Simulation summary

A vacancy of N next to interstitial H in β-Si3N4 [P63/m] (charge +1, spin 1/2, on the N site with 3 Si at a mean 1.73 Å, about Cs symmetry, nucleus: H with 1 Si at 1.54 Å, part of the defect, 2.18 Å from the atom with the most spin) was studied in HSE06 (remark: this charge is never the stable one), where its ¹H isotropic hyperfine coupling constant equals 58.1 MHz, its axial component b of the ¹H hyperfine tensor (with A∥ = a + 2b) equals 23.4 MHz, its spin density integrated over the atom's Voronoi cell equals 0.210 electrons, its spin-up minus spin-down s occupation in the atom's PAW sphere equals 0.015 electrons and its atomic p spin population ρ_p (PAW sphere) equals 0.013 electrons.

Within r²SCAN+rVV10//rev-vdW-DF2, dissociation of adsorbed CH3C(CH)O into CH2C(CH)O* and H* on Si-terminated NiSi2(111) (remark: the same calculation in rev-vdW-DF2 missed its lab check) is found to have an activation energy from the adsorbed reactant of 1.05 eV.

A Na dopant on a Ga site in alpha-Ga2O3 was studied in HSE06 (remark: a charge may not be stable; the host's gap may be too narrow), where its E(1-/0) - E_VBM equals 1.26 eV, its E_CBM - E(1-/0) equals 3.38 eV, its E(2-/1-) - E_VBM equals 1.27 eV and its E_CBM - E(2-/1-) equals 3.37 eV.

Ru segregant at the O-terminated Mo(110)/SiO2(0001) coincidence interface (SiO2 as α-quartz) (substitutional on Mo (0.8 Å from the interface plane, one solute per 1.19 nm²), 17:6 commensurate cells, misorientation 4.7°, SiO2 strains -0.9% and -4.3%) was studied in r²SCAN (remark: not checked against measurements; an idealized interface, with no sites tried inside the SiO2; the partner has distorted), where its energy change on moving the solute from a substitutional site in bulk Mo to the segregation site equals -0.40 eV.

the reaction CHClI2(g) + e⁻ → CHI2⁺(g) + Cl(g) + 2e⁻ was studied in r²SCAN-D4//ωB97X-D3(BJ), where its reaction threshold energy from thermochemistry at 0 K equals 10.74 eV.

Within PBE0-D3(BJ)//ωB97X-D3(BJ), the gas-phase dissociative ionization e⁻ + TiCl3(OEt) → TiCl3⁺ + OEt + 2 e⁻ (remark: not checked against measurements; a structure keeps a stray imaginary mode) is found to have a reaction threshold energy from thermochemistry at 0 K of 12.87 eV.

an adlayer of atomic P on Si-terminated MnP-type RhSi(011) (axes b < a < c) (1.58 nm² cell) was studied in r²SCAN+rVV10//rev-vdW-DF2 (remark: not checked against measurements; at best metastable in rev-vdW-DF2), where its average formation energy per adsorbate at a coverage of 16.4 nm⁻², relative to gas-phase PH3 and H2 equals -0.38 eV.

the Mo-doped (10-13)[1-210] symmetric tilt GB in hcp Ru (1 solute atom per 0.67 nm²) was studied in r²SCAN (remark: not checked against measurements; the host has moments that may be an artifact), where its surface segregation energy from a substitutional site in bulk Ru, solute at its most stable site on either fracture surface (negative if bound) equals -0.25 eV.

Within ωB97M-V/C-PCM//B3LYP-D4, the aqueous oxidation of the Si-H bond of Si(GeH3)2(SiH3)-H (a cluster model of SiGe) by H2O2 (3 further explicit waters, etchant at 1 mol/L, multistep oxidation) (remark: this method missed its lab check; the change with temperature is unreliable) is found to have a log₁₀(k_TST/s⁻¹) per bond (80 °C, [etchant] = 1 M) of -10.1.

The band of the Al-O stretch of OH bonded to two Al and Hf (mixed with the motion of the slab's own bonds; Hf-O stretch of OH bonded to Hf; one mode per cell) at the reacting site after the step O-HfCl3* + H2O → O-HfCl2(OH)* + HCl (earlier: HfCl4 binds at O-H and loses Cl as HCl) on hydroxylated α-Al2O3(0001) slab bearing 15.3 bridging OH per square nanometer of surface (in-plane cell area of 1.4 nm²) was studied in GGA-PBEsol (remark: the product may have lower forms), where its ⟨d⟩ of the stretching bonds equals 1.863 Å.

Within r²SCAN+rVV10, Fe_W in free-standing monolayer 2H-WSe2 (remark: not checked against measurements) is found to have a formation energy in the neutral charge state with bulk bcc Fe and bcc W as references of 2.67 eV.

the surface reaction H2O(ads) + Cl(ads) → HCl(ads) + OH(ads) on Si-terminated PtSi(011) (lattice parameters b < a < c) was studied in harmonic transition-state theory on r²SCAN+rVV10//rev-vdW-DF2 (remark: the same calculation in rev-vdW-DF2 missed its lab check on barriers), where its log10 of the site-normalized backward rate constant in s⁻¹ at unit coverages, 300 °C equals 11.9.

a freestanding (101)-oriented tetragonal ZrO2 (P42/nmc) thin film with a thickness of 5 cation layers (Miller indices referred to a 3.6 × 3.6 × 5.2 Å cell, NH substituted for O, 4 per 45 Å² surface cell on each side) was studied in r²SCAN+rVV10 (remark: not checked against measurements), where its interlayer spacing between cation layers 1 and 2 (numbered from the surface, averaged over both faces) equals 2.880 Å and its interlayer spacing between cation layers 2 and 3 (numbered from the surface, averaged over both faces) equals 2.953 Å.

Within r²SCAN-D4//ωB97X-D3(BJ), the reaction TaH2Cl3(g) + e⁻ → TaHCl3⁺(g) + H(g) + 2e⁻ (remark: not checked against measurements) is found to have a reaction threshold energy from thermochemistry at 0 K of 9.87 eV.

Within RPBE + transition-state theory with r²SCAN vibrations, ScSi [Cmcm, #63] (no deviation from stoichiometry) (remark: the same calculation in r2SCAN missed its lab check on diffusion in compounds; a lower path may exist) is found to have an E_a of the formula-unit net-transport diffusivity (not tracer) at 300 °C, ∥ a of 4.46 eV, a lg(D_∥a/(cm²/s)) for net, non-tracer transport of complete formula units, T = 100 °C of -59.1, a lg(D_∥a/(cm²/s)) for net, non-tracer transport of complete formula units, T = 300 °C of -38.1 and a lg(D_∥a/(cm²/s)) for net, non-tracer transport of complete formula units, T = 400 °C of -32.3.

a near-interface N vacancy in SiO2/Si3N4 (site in the amorphous Si3N4 film, 5.8 Å off interface 1, CN = 3 (Si)) was studied in HSE06 (remark: one site in one model), where its net spin moment of the cell at charge -1 equals 0.00 Bohr magnetons and its minimum Si–Si distance across the vacancy (q = -1) equals 2.38 Å.

Within ωB97X-D3(BJ), gaseous IrCp(CO)(NMe3) (name: carbonyl(cyclopentadienyl)(trimethylamine)iridium) is found to have a ZPVE of 5.942 eV.

the reaction Ni(CH2CHCH2)* → Ni(CH2CCH2)* + H* on Ni-terminated δ-Ni2Si(100) (axes b < a < c) was studied in RPBE//rev-vdW-DF2 (remark: the barrier may be too low, as DFT didn't follow the whole path), where its activation energy from the adsorbed reactant equals 1.07 eV.

Co migration by the interstitial mechanism in Zr [P63/mmc] was studied in RPBE on r²SCAN geometries (remark: not checked against measurements; a lower path may be missing), where its highest saddle-point energy along the Co diffusion path relative to bulk Co equals 1.05 eV.

Within LAK on r²SCAN geometries, 4H-SiC (P63mc) at a substitutional Ge doping level of 3.8×10²⁰/cm³ (0.781% of Si lattice sites) (neutral dopant in a periodic supercell, hexagonal site with 4 C neighbors, undoped r2SCAN lattice parameters, 3m site symmetry, without SOC) (remark: not checked against measurements; another form is close in energy, and other methods may prefer it) is found to have an Ω_cell × rms electron–dopant matrix element M_kk′ for k and k′ 1.18 Å⁻¹ apart at 0.00 eV from the band edge of 4 eV Å³.

A Sb dopant on a P site in c-BP (neutral point defects, number density 1·10²⁰ cm⁻³) was studied in PBEsol (partly with r²SCAN force constants) + T-matrix and Boltzmann transport (remark: the same calculation in r2SCAN missed its lab check), where its average inverse phonon lifetime due to defects at 1.5 THz equals 0.41 ns⁻¹, its average inverse phonon lifetime due to defects at 2 THz equals 1.6 ns⁻¹, its average inverse phonon lifetime due to defects at 3 THz equals 18 ns⁻¹, its average inverse phonon lifetime due to defects at 4 THz equals 330 ns⁻¹, its average inverse phonon lifetime due to defects at 6 THz equals 84 ns⁻¹ and its average inverse phonon lifetime due to defects at 8 THz equals 76 ns⁻¹.

LaTe3 [Cmcm] (r2SCAN structure, axes a < c < b) was studied in HSE06 + Boltzmann transport with a constant mean free path (remark: not checked against measurements; without dispersion, so weakly bound layers or chains may lie too far apart), where its three-axis average of the transverse orbital MR at a field-mean free path product of 100 T nm equals 2.4 %, its three-axis average of the transverse orbital MR at a field-mean free path product of 1000 T nm equals 97 %, its orbital LMR at B × MFP = 100 T nm (mean of three axes) equals 0.49 % and its orbital LMR at B × MFP = 1000 T nm (mean of three axes) equals 14 %.

the reaction CHC* → CH* + C* on Al-terminated θ-CuAl2(001) was studied in harmonic transition-state theory on RPBE//rev-vdW-DF2, where its log10 of the site-normalized backward rate constant in s⁻¹ at unit coverages, 300 °C equals -0.7.

Within r²SCAN, N at an interstitial site paired with a substitutional Bi dopant in Si-I (q = 0, point group Cs) is found to have a mean bond length d_N–Si from the defect N to its 3 nearest Si atoms (64-atom host supercell, 1×1×1 k-mesh) of 1.733 Å and a net spin magnetic moment of 0 Bohr magnetons.

Within LDA on r²SCAN+rVV10 geometries, a free-standing (100) slab of polar orthorhombic (Pca21) Hf0.5Zr0.5O2 with 6 cation layers (polar axis c, Hf and Zr in alternate planes, 1×2 cell, bare, doped with 1 La for Hf and 1 interstitial H per 51 Å² cell, dopants in the middle layers) (remark: not checked against measurements) is found to have a dopant solution energy (H2O and hexagonal La2O3 consumed, monoclinic HfO2 formed) of 0.232 eV per La.

an isolated pair of neutral As and Cs atoms (lowest electronic state found, positive if the Cs end is positive) was studied in scalar-relativistic r²SCAN, where its permanent dipole moment (PDM) at R = 0.3 Å equals -0.97 D, its permanent dipole moment (PDM) at R = 0.35 Å equals 1.16 D, its permanent dipole moment (PDM) at R = 0.4 Å equals -0.03 D, its permanent dipole moment (PDM) at R = 0.45 Å equals -1.83 D, its permanent dipole moment (PDM) at R = 0.5 Å equals -2.31 D and its permanent dipole moment (PDM) at R = 0.6 Å equals 1.06 D.

A Nb atom (bonded to 5 N) of gaseous pentakis(dimethylamido)niobium (Nb(NMe2)5) (isolated gas-phase molecule) was studied in PBEsol ΔSCF on r²SCAN+rVV10 geometries (remark: its lab check passed, but lacked some of these elements; less sure for a transition metal in a compound), where its E_B(Nb 3d5/2) − E_B(Nb 3d5/2 of Nb bonded to 5 Cl in gas-phase NbCl5) equals -4.41 eV.

Within PBE0-D3(BJ)//ωB97X-D3(BJ), the gas-phase dissociation WOCl4(NHMe2) → WCl4(NHMe2) + O (remark: not checked against measurements) is found to have a bond strength (BDE, 0 K) of 5.59 eV.

An In atom (bonded to 6 O; 3.78 Å from the defect) at an O vacancy holding two H (charge 0; as two H on metals; the missing O was bonded to 1 In, 1 Ga and 1 Zn; nearest metals Zn at 1.5 Å, Ga at 2.0 Å, In at 2.2 Å, Ga at 2.8 Å and Zn at 3.7 Å) in amorphous indium gallium zinc oxide with an atomic ratio of In:Ga:Zn = 2:1:1 was studied in r²SCAN (remark: not checked against measurements; a learned potential made the glass; with the core hole its sign may differ), where its initial-state chemical shift of the In 1s binding energy from its mean in the defect-free film equals -0.43 eV and its initial-state In 1s core-level shift (CLS) from the same atom's binding energy in the pristine structure equals -0.28 eV.

A freestanding [100]-oriented nanowire, 0.49 nm in diameter, of TaP [I41md, #109] (4 atoms/cell, cell formula Ta2P2) was studied in r²SCAN (remark: another spin state competes), where its electronic DOS per atom at the Fermi energy (smearing applied, Fermi energy in the bandgap) equals 0.0264 states/(eV atom).

Within r²SCAN, an O atom (bonded to 1 Al at 1.88 Å and 3 Mo at 2.06 to 2.17 Å; 1.2 Å outside the electrode's outer plane) in a stack of amorphous Al2O3 between Mo(110) electrodes with 6.2 more O per nm² (remark: one small model of the interface; the stack has a lower, rebuilt form) is found to have a ground-state Bader charge of O of -1.35 e.

A Ni dopant on a Ga site in ZB GaAs (total magnetic moment 2 μB for q = -1 and 1 μB for q = -2) was studied in r²SCAN (remark: one charge would lose its carrier to a band; such barriers missed their lab check, and real ones can be far lower), where its classical electron trapping barrier from configuration-coordinate potential energy curves, defect charge -1 before capture equals 0.11 eV, its Marcus activation energy for electron capture by the defect in charge state -1 equals 0.11 eV and its E_b (Marcus), hole capture, q = -2 equals 1.76 eV.